Calculated properties

compound, symmetry, case, theory, remark, result
CaMn2(P2O7)2, No. 1, -, r²SCAN+U and HSE06, -, highest polar longitudinal frequency 1298 cm-1
ordered Mg0.2Cd0.8Se, No. 160, -, r²SCAN and r²SCAN+rVV10, -, largest Pockels coefficient 4.03 pm/V; largest n3r 58.8 pm/V; largest n3r over the permittivity along the field 6.47 pm/V
Ba2Y2O5, No. 12, evaluated at temperature T = 600 K, r²SCAN, -, cubic forces at classical thermal displacements percent of harmonic 20; four phonon percent of heat carrying phonons scattering 10; tunnelling percent of conductivity 19
BaPbGeO4, No. 19, -, r²SCAN, -, largest longitudinal e 0.10 C/m²; largest longitudinal d 1.6 pC/N; largest shear d 5.8 pC/N; size of hydrostatic d 0.0 pC/N; largest longitudinal g 13.3 mV m/N; largest thickness coupling k2 0.1 %
Ba2Cd2O2TeSe, No. 156, -, r²SCAN+rVV10, -, rms displacement along one axis at 298 K (Ba) 0.107 Å; rms displacement along one axis at 298 K (Cd) 0.124 Å; rms displacement along one axis at 298 K (O) 0.114 Å; rms displacement along one axis at 298 K (Te) 0.117 Å; rms displacement along one axis at 298 K (Se) 0.110 Å
AgNi2VS4, No. 111, evaluated at temperature T = 600 K, r²SCAN, -, frequency below which heat is carried in 100 nm grains (50%) 32 cm-1; frequency below which heat is carried in 100 nm grains (90%) 96 cm-1
AgBiP2S6, No. 2, evaluated at temperature T = 300 K, r²SCAN+rVV10, -, lattice thermal conductivity (a) 0.85 W/(m K); lattice thermal conductivity (b) 0.68 W/(m K); lattice thermal conductivity (c) 0.90 W/(m K)
Ba2GaSnP, No. 11, -, r²SCAN + SOC, "The undoped crystal's own electrons and holes change the coefficient by 10 μV/K or more up to 10¹⁹ per cm³ at 300 K, up to 10²⁰ at 600 K and up to 10²⁰ at 900 K, and the second set's often at heavier doping and lower temperature too. Those values hang on the gap, and on giving electrons and holes the same relaxation time. r2SCAN usually makes a gap too narrow. HSE06 gives these bands a gap of 0.25 eV", undoped carriers of each sign (300 K) 7.5e+18 per cm³; undoped carriers of each sign (600 K) 3.2e+19 per cm³; undoped carriers of each sign (900 K) 7.5e+19 per cm³
BaP4Te2, No. 62, evaluated at temperature T = 300 K, r²SCAN+rVV10, -, median speed (heat carriers along the best direction) 2.2 km/s; median lifetime (heat carriers along the best direction) 6.4 ps
BaC2S2O6F6, C2/c, -, r²SCAN+rVV10, -, "rms displacement at 298 K (S, a) 0.140 Å; rms displacement at 298 K (S, b) 0.122 Å; rms displacement at 298 K (S, c) 0.131 Å; rms displacement at 298 K (O, a) 0.177 Å; rms displacement at 298 K (O, b) 0.147 Å; rms displacement at 298 K (O, c) 0.150 Å"
ferroelectric LiTaO3, R3c, holes, PBEsol on HSE06 bands + SOC, -, conductivity mass at 300 K (a) 2.7 m_e; conductivity mass at 300 K (c) 3.5 m_e
strontium phosphide, No. 122, -, r²SCAN+rVV10, without LO-TO splitting, highest zone-center phonon 281 cm⁻¹
MnPd2O6, No. 162, evaluated at temperature T = 600 K, r²SCAN+rVV10, -, cubic forces at classical thermal displacements percent of harmonic 18; four phonon percent of heat carrying phonons scattering 7; tunnelling percent of conductivity 1
sidorenkite (sodium manganese carbonophosphate), -, -, r²SCAN+U, without LO-TO splitting, highest zone-center phonon 1525 cm⁻¹
Tl5Hg2I4Br5, I4/mcm, -, r²SCAN+rVV10, -, "rms displacement at 298 K (Tl, c) 0.200 Å; rms displacement at 298 K (Tl, perpendicular to c) 0.192 Å; rms displacement at 298 K (Hg, c) 0.169 Å; rms displacement at 298 K (Hg, perpendicular to c) 0.208 Å; rms displacement at 298 K (I, c) 0.184 Å; rms displacement at 298 K (I, perpendicular to c) 0.176 Å"
indium tungstate, No. 60, -, r²SCAN, -, vibrational free energy (50 K) 69 meV/atom; vibrational free energy (100 K) 66 meV/atom; vibrational free energy (200 K) 53 meV/atom; vibrational free energy (298 K) 31 meV/atom; vibrational free energy (600 K) -70 meV/atom; vibrational free energy (1000 K) -257 meV/atom
NiMnF6, R-3, -, r²SCAN+U, -, vibrational free energy (50 K) 61 meV/atom; vibrational free energy (100 K) 59 meV/atom; vibrational free energy (200 K) 50 meV/atom; vibrational free energy (298 K) 33 meV/atom; vibrational free energy (600 K) -57 meV/atom; vibrational free energy (1000 K) -233 meV/atom
Bi2FeO6, No. 136, -, r²SCAN+U, has imaginary modes; without LO-TO splitting, highest zone-center phonon 587 cm⁻¹
sodium arsenide, No. 194, -, r²SCAN, -, electron Frohlich coupling 0.481; electron polaron binding 11 meV; electron polaron mass 0.11 m_e; hole Frohlich coupling 1.90; hole polaron binding 43 meV; hole polaron mass 3.7 m_e
indium monosulfide, No. 160, -, r²SCAN, signs depend on the cell's orientation, ions' part of the Pockels coefficient (r33) 16.9 pm/V; ions' part of the Pockels coefficient (r22) -5.50 pm/V; ions' part of the Pockels coefficient (r51) 1.51 pm/V; ions' part of the Pockels coefficient (r13) -2.66 pm/V
CaLaAgSi3, No. 69, -, r²SCAN, -, phonon-limited resistivity at 300 K 61.0 μΩ cm
(H3O)BF4, P-1, -, r²SCAN+rVV10, -, vibrational free energy (50 K) 161 meV/atom; vibrational free energy (100 K) 159 meV/atom; vibrational free energy (200 K) 151 meV/atom; vibrational free energy (298 K) 138 meV/atom; vibrational free energy (600 K) 72 meV/atom; vibrational free energy (1000 K) -60 meV/atom
SrYRh4, No. 216, -, r²SCAN, -, phonon-limited resistivity at 300 K 25.0 μΩ cm
Cu2BeSiSe4, No. 121, hole carriers, r²SCAN + SOC, "The undoped crystal's own electrons and holes change the coefficient by 10 μV/K or more up to 10¹⁸ per cm³ at 900 K, and the second set's often at heavier doping and lower temperature too. Those values hang on the gap, and on giving electrons and holes the same relaxation time. r2SCAN usually makes a gap too narrow. HSE06 gives these bands a gap of 1.63 eV", Seebeck coefficient at 300 K (doping 1e+18 per cm³) 492 μV/K; Seebeck coefficient at 300 K (doping 1e+19 per cm³) 305 μV/K; Seebeck coefficient at 300 K (doping 1e+20 per cm³) 151 μV/K; Seebeck coefficient at 300 K (doping 1e+21 per cm³) 55 μV/K
YCuMgTe3, P21/m, electrons, r²SCAN + SOC, "The undoped crystal's own electrons and holes change the coefficient by 10 μV/K or more up to 10¹⁸ per cm³ at 600 K and up to 10¹⁹ at 900 K, and the second set's often at heavier doping and lower temperature too. Those values hang on the gap, and on giving electrons and holes the same relaxation time. r2SCAN usually makes a gap too narrow. HSE06 gives these bands a gap of 0.88 eV", Seebeck coefficient at 300 K (doping 1e+18 per cm³) -399 μV/K; Seebeck coefficient at 300 K (doping 1e+19 per cm³) -208 μV/K; Seebeck coefficient at 300 K (doping 1e+20 per cm³) -65 μV/K; Seebeck coefficient at 300 K (doping 1e+21 per cm³) -30 μV/K
CaZnSi, No. 194, -, r²SCAN + SOC, "The undoped crystal's own electrons and holes change the coefficient by 10 μV/K or more up to 10²⁰ per cm³ at 300 K, up to 10²⁰ at 600 K and up to 10²⁰ at 900 K, and the second set's often at heavier doping and lower temperature too. Those values, of which some even have their sign reversed, hang on the overlap, and on giving electrons and holes the same relaxation time. r2SCAN can close a real gap. HSE06 gives these bands no gap", "undoped conductivity over relaxation time (a, 300 K) 57 ×10¹⁸ per Ω m s; undoped conductivity over relaxation time (a, 600 K) 64 ×10¹⁸ per Ω m s; undoped conductivity over relaxation time (a, 900 K) 74 ×10¹⁸ per Ω m s; undoped conductivity over relaxation time (c, 300 K) 31 ×10¹⁸ per Ω m s; undoped conductivity over relaxation time (c, 600 K) 33 ×10¹⁸ per Ω m s; undoped conductivity over relaxation time (c, 900 K) 35 ×10¹⁸ per Ω m s"
HgP2, No. 160, -, r²SCAN and r²SCAN+rVV10, -, largest Pockels coefficient 5.28 pm/V; largest n3r 401 pm/V; largest n3r over the permittivity along the field 22.6 pm/V
strontium tellurate, No. 60, -, r²SCAN, -, rms displacement along one axis at 0 K (Sr) 0.043 Å; rms displacement along one axis at 0 K (Te) 0.031 Å; rms displacement along one axis at 0 K (O) 0.059 Å
YRhTe, No. 216, hole carriers, r²SCAN + SOC, "The undoped crystal's own electrons and holes change the coefficient by 10 μV/K or more up to 10¹⁹ per cm³ at 900 K, and the second set's often at heavier doping and lower temperature too. Those values hang on the gap, and on giving electrons and holes the same relaxation time. r2SCAN usually makes a gap too narrow. HSE06 gives these bands a gap of 0.79 eV", Seebeck coefficient at 300 K (doping 1e+18 per cm³) 374 μV/K; Seebeck coefficient at 300 K (doping 1e+19 per cm³) 192 μV/K; Seebeck coefficient at 300 K (doping 1e+20 per cm³) 74 μV/K; Seebeck coefficient at 300 K (doping 1e+21 per cm³) 30 μV/K
Mg3HgTe4, P-43m, -, HSE, -, electronic permittivity 6.10; refractive index 2.47; birefringence 0.000; reflectance below the gap 0.179; electronic polarisability 40.5 Å³ per formula unit
KLiSi2O5, P21, electrons, r²SCAN + SOC, -, highest power factor over relaxation time (300 K) 3.0 ×10¹⁰ W/(m K² s); highest power factor over relaxation time (600 K) 8.3 ×10¹⁰ W/(m K² s); highest power factor over relaxation time (900 K) 15 ×10¹⁰ W/(m K² s)
AgGaP2S6, No. 5, electron carriers, r²SCAN + SOC, -, Seebeck coefficient at 600 K (doping 1e+18 per cm³) -485 μV/K; Seebeck coefficient at 600 K (doping 1e+19 per cm³) -292 μV/K; Seebeck coefficient at 600 K (doping 1e+20 per cm³) -139 μV/K; Seebeck coefficient at 600 K (doping 1e+21 per cm³) -82 μV/K